Within transition-state theory on rev-vdW-DF2//r²SCAN+rVV10, tetrakis(dimethylamido)hafnium adsorbed on a full inhibitor layer of octylphosphonic acid (bound by OctPO3H2 → PC8H18O3* + ½ H2; 5.7 per nm²), less one molecule per cell, on bare (0001) face of ruthenium (1.57 nm² slab cell, gas phase at 10 Pa) (remark: not checked against measurements; the reference layer relaxed to a lower form; with estimated vibrations) is found to have a log10 θeq of the intact molecule at 250 °C, neglecting reactions of -10.1.
Within transition-state theory on r²SCAN+rVV10, the reaction [C6H5N]H* + Ta(NMe2)5 → [C6H5N]Ta(NMe2)4* + HNMe2 (Ta(NMe2)5 = pentakis(dimethylamido)tantalum) at a full inhibitor layer of aniline (bound by aniline → C6H6N* + ½ H2; 2.7 per nm²) on bare (110) face of tungsten (1.48 nm² slab cell, gas phase at 10 Pa) (remark: not checked against measurements; with estimated vibrations) is found to have a log10(r_net / s⁻¹) per site at 150 °C, competing reactions neglected of -16.2, a log10(r_net / s⁻¹) per site at 250 °C, competing reactions neglected of -14.3 and a log10(r_net / s⁻¹) per site at 350 °C, competing reactions neglected of -13.0.
Within transition-state theory on r²SCAN+rVV10, the reaction O-H* + HfCp2Me2 → O-Hf(C5H5)Me2* + CpH (HfCp2Me2 = bis(cyclopentadienyl)dimethylhafnium) on wz-CoO(0001) with 5.7 bridging OH nm⁻², as a model of the native oxide on cobalt (1.40 nm² slab cell, gas phase at 10 Pa) (remark: this method missed its lab check on sticking probabilities; a lower path may exist; with estimated vibrations) is found to have a log10 of the first-order pre-exponential factor for reaction of the adsorbed species in s⁻¹ at 250 °C of 12.3 and a log10 of the forward rate constant from the adsorbed state (s⁻¹) at 250 °C of 4.1.
The reaction [C7H5O2]* + Ru(EtCp)2 → EtCp* + [C7H5O2]Ru(EtCp) (Ru(EtCp)2 = bis(ethylcyclopentadienyl)ruthenium) at a full inhibitor layer of benzoic acid (bound by PhCOOH + OH* → C7H5O2* + H2O; 3.4 per nm²) on amorphous SiO2 with 4.1 OH per 100 Å² of surface (1.45 nm² slab cell, gas phase at 10 Pa) was studied in transition-state theory on optB88-vdW//r²SCAN+rVV10 (remark: not checked against measurements; from a constrained structure, not a true saddle; one patch of a glass that a learned potential made; the final products' energy is unknown; the slab has a lower form; with estimated vibrations), where its log10(r_net / s⁻¹) per site at 150 °C, competing reactions neglected equals -56.3, its log10(r_net / s⁻¹) per site at 250 °C, competing reactions neglected equals -46.2 and its log10(r_net / s⁻¹) per site at 350 °C, competing reactions neglected equals -39.3.
The reaction [C2H5S]* + Ru(EtCp)2 → EtCp* + [C2H5S]Ru(EtCp) (Ru(EtCp)2 = bis(ethylcyclopentadienyl)ruthenium) at a full inhibitor layer of diethyl disulfide (bound by Et2S2 → 2 C2H5S*; 2.8 per nm²), less one molecule per cell, on pristine TiN(100) (surface cell area 1.78 nm²) was studied in rev-vdW-DF2//r²SCAN+rVV10 (remark: not checked against measurements; from a constrained structure, not a true saddle; the constraint may raise the top), where its TS energy relative to separated reactants equals 2.02 eV and its activation barrier relative to the adsorbed state equals 2.71 eV.
The reaction C2H5O* + H2 → EtOH + H* at a full inhibitor layer of ethanol (bound by EtOH → C2H5O* + ½ H2; 5.4 per nm²) on bare Co(0001) (1.47 nm² cell) was studied in r²SCAN+rVV10 (remark: this method missed its lab check on layers' densities and losses; a bond of the adsorbed molecule is much longer than in the gas), where its activation barrier relative to the adsorbed state equals 0.58 eV.
Within transition-state theory on r²SCAN+rVV10, (1-ethyl-1,4-cyclohexadiene)(ethylbenzene)ruthenium adsorbed on Si(100)-(2×1):Cl with one Cl per dimer atom (1.18 nm² slab cell, gas phase at 10 Pa) (remark: not checked against measurements; an electron probably moves on adsorption; crowded by its periodic images) is found to have a log10 θeq of the intact molecule at 250 °C, neglecting reactions of -7.9.
Bis(ethylcyclopentadienyl)ruthenium adsorbed on a full inhibitor layer of butyl(dimethylamino)dimethylsilane (bound by SiMe2(nBu)(NMe2) → SiC8H20N* + ½ H2; 1.3 per nm²), less one molecule per cell, on bare (111) face of copper (1.48 nm² slab cell, gas phase at 10 Pa) was studied in transition-state theory on optB88-vdW//r²SCAN+rVV10 (remark: not checked against measurements; with estimated vibrations), where its log10 θeq of the intact molecule at 250 °C, neglecting reactions equals -3.3.
Within optB88-vdW//r²SCAN+rVV10, bis(ethylcyclopentadienyl)ruthenium adsorbed on a full inhibitor layer of (3-aminopropyl)triethoxysilane (bound by APTES → SiC9H22NO3* + H*; 1.7 per nm²) on amorphous Si3N4 with 4.3 NH2 and 4.3 NH per nm² (1.16 nm² cell) (remark: not checked against measurements; one patch of a glass that a learned potential made; the reference layer relaxed to a lower form; the slab has a lower form) is found to have a molecular adsorption energy (negative if bound) of -1.18 eV.
Within r²SCAN+rVV10, the reaction Ru(C5H5)(CO)2* + H2 → RuH(C5H5)(CO)2* + H* (with that H on an atom that held the fragment) on amorphous TiO2 at an OH density of 4.1 nm⁻², with the O-Ru(C5H5)(CO)2* product of RuCpEt(CO)2 + O-H* → O-Ru(C5H5)(CO)2* + C2H6 (surface cell area 1.46 nm²) (remark: one patch of a glass that a learned potential made) is found to have a QTAIM charge of the reacting O atom at the transition state of -1.02 e and a QTAIM charge of the reacting Ru atom at the transition state of 0.96 e.
Within transition-state theory on r²SCAN+rVV10, the reaction Hf(NMe2)4 → Hf(NMe2)3* + NMe2* (Hf(NMe2)4 = tetrakis(dimethylamido)hafnium) at a full inhibitor layer of ethanol (bound by EtOH → C2H5O* + H*; 5.1 per nm²), less one molecule per cell, on bare C54-TiSi2(001) slab (1.57 nm² slab cell, gas phase at 10 Pa) (remark: not checked against measurements; a lower path may exist; from a constrained structure, not a true saddle; the slab has a lower form; with estimated vibrations) is found to have a log10 of the first-order pre-exponential factor for reaction of the adsorbed species in s⁻¹ at 250 °C of 8.1 and a log10 of the forward rate constant from the adsorbed state (s⁻¹) at 250 °C of -4.5.
Within HSE06-D3(BJ)//r²SCAN+rVV10, the reaction O-H* + Ru(tmm)(CO)3 → O-Ru(CO)3(tmm·H)* (Ru(tmm)(CO)3 = tricarbonyl(trimethylenemethane)ruthenium) on OH-terminated monoclinic HfO2(-111) (2.3 terminal and 2.3 bridging OH nm⁻²) (surface cell area 1.31 nm²) (remark: r2SCAN+rVV10 missed its lab check on barriers; a lower path may exist; the reference surface relaxed to a lower form; the surface rearranged as it relaxed) is found to have a TS energy relative to separated reactants of 0.43 eV.
Within transition-state theory on rev-vdW-DF2//r²SCAN+rVV10, the reaction O-H* + Ru(EtCp)2 → O-Ru(EtCp)* + EtCpH (Ru(EtCp)2 = bis(ethylcyclopentadienyl)ruthenium) at a full inhibitor layer of (dimethylamino)trimethylsilane (bound by SiMe3(NMe2) + H* → SiC3H9* + C2H7N; 2.5 per nm²), less one molecule per cell, on a-Si2N2O (NH2: 1.7 nm⁻², OH: 3.4 nm⁻², NH: 3.4 nm⁻²) (1.18 nm² slab cell, gas phase at 10 Pa) (remark: not checked against measurements; its edge-sharing tetrahedra may be unusually reactive; one patch of a glass that a learned potential made; the slab has a lower form; with estimated vibrations) is found to have a log10(r_net / s⁻¹) per site at 150 °C, competing reactions neglected of -25.8, a log10(r_net / s⁻¹) per site at 250 °C, competing reactions neglected of -21.2 and a log10(r_net / s⁻¹) per site at 350 °C, competing reactions neglected of -18.0.
The reaction Mo(CO)6 → Mo(CO)6* (between the inhibitors) at a full inhibitor layer of iodoethane (bound by EtI → C2H5* + I*; 2.6 per nm²) on bare (110) face of molybdenum (surface cell area 1.54 nm²) was studied in r²SCAN+rVV10 (remark: not checked against measurements; the inhibitors move aside, over an unknown barrier), where its reaction energy to the adsorbed products, relative to the separated reactants equals -2.69 eV.
HfCl4 adsorbed on a full inhibitor layer of aniline (bound by aniline + OH* → C6H6N* + H2O; 3.3 per nm²), less one molecule per cell, on hydroxylated hexagonal La2O3(0001), with 10.0 OH per nm² (1.20 nm² cell) was studied in transition-state theory on ωB97M-V//r²SCAN+rVV10 (remark: not checked against measurements; the slab has a lower form; the surface has many forms, and lower ones may exist; with estimated vibrations), where its activation energy of non-dissociative desorption at 250 °C (Arrhenius) equals 1.88 eV, its log10(k_des/s⁻¹) for molecular desorption at 150 °C equals -3.2, its log10(k_des/s⁻¹) for molecular desorption at 250 °C equals 1.1 and its log10(k_des/s⁻¹) for molecular desorption at 350 °C equals 4.0.
Within r²SCAN+rVV10, the reaction MoO2Cl2 → MoO2Cl* + Cl* at a full inhibitor layer of (dimethylamino)trimethylsilane (bound by SiMe3(NMe2) + H* → SiC3H9* + C2H7N; 2.8 per nm²), less one molecule per cell, on hydroxylated wurtzite ZnO(0001) (5.6 bridging OH/nm²) (surface cell area 1.44 nm²) (remark: the polar slab has an unscreened field) is found to have a QTAIM charge of the reacting Zn atom at the transition state of 1.31 e, a QTAIM charge of the reacting O atom at the transition state of -1.24 e, a QTAIM charge of the reacting Mo atom at the transition state of 2.65 e and a QTAIM charge of the reacting Cl atom at the transition state of -0.72 e.
Within rev-vdW-DF2//r²SCAN+rVV10, MoO2Cl2 adsorbed on a full inhibitor layer of butanethiol (bound by BuSH → C4H9S* + H*; 4.4 per nm²), less one molecule per cell, on clean NiSi(010) (Pnma setting, b the shortest axis) (surface cell area 1.13 nm²) (remark: not checked against measurements; it binds more strongly between the inhibitors; the reference layer relaxed to a lower form; the slab has a lower form) is found to have a molecular adsorption energy (negative if bound) of -0.58 eV.
Within rev-vdW-DF2//r²SCAN+rVV10, MoCl5 adsorbed on a full inhibitor layer of FC6H4NH2 (bound by FC6H4NH2 + OH* → C6H5NF* + H2O; 3.6 per nm²), less one molecule per cell, on amorphous Al2O3 with 7.2 OH per 100 Å² of surface (surface cell area 1.11 nm²) (remark: not checked against measurements; includes a rearrangement of the surface; one patch of a glass that a learned potential made; the slab has a lower form) is found to have a molecular adsorption energy (negative if bound) of -0.83 eV.
Within transition-state theory on rev-vdW-DF2//r²SCAN+rVV10, the reaction Ru(chd)(CO)2* + H2 → RuH(CO)2(chd·H)* (and then RuC8H10O2 leaves to the gas) on a-Ta2O5:OH (4.7 per nm²) with Ru(chd)(CO)2* from the Ru(chd)(CO)3 → Ru(chd)(CO)2* + CO step (1.27 nm² slab cell, gas phase at 10 Pa) (remark: not checked against measurements; a higher saddle may lie on the way; a lower path may exist; one patch of a glass that a learned potential made; the precursor's own reaction is doubtful; the saddle may be that of another motion; the slab has a lower form) is found to have a log10 of the forward rate constant from the adsorbed state (s⁻¹) at 250 °C of 3.7.
The initial uptake of MoCl5 with no inhibitor on bare Mo(110) versus hydroxylated wurtzite ZnO(0001), with 5.6 bridging OH per nm² (at 10 Pa precursor) was studied in transition-state theory on r²SCAN+rVV10 (no better than guessing on published processes) (remark: this method missed its lab check on sticking probabilities; first steps on ideal surfaces, not a film's selectivity; this approach missed its lab check on selectivity; uptake on Mo(110) may be too high; uptake on ZnO may be too high), where its decadic logarithm of the uptake rate ratio r(Mo(110))/r(ZnO) at 250 °C equals 0.0, its decadic logarithm of the uptake rate ratio r(Mo(110))/r(ZnO) at 400 °C equals 0.0 and its decadic logarithm of the uptake rate ratio r(Mo(110))/r(ZnO) at 550 °C equals 0.0.